1. atomic N adsorbate on a bare monoclinic ZrO2(001) slab, surface concentration 0.93E14 cm-2: r²SCAN+rVV10 (remark: distant slab atoms move, so it may depend on the cell's size; the surface is metastable, as it has a lower form; a bond of the surface opens) net Bader charge on the adsorbate -0.50 e, vacuum level shift on adsorption 0.14 eV, magnitude of the adsorbate's Hirshfeld spin moment 0.59 μB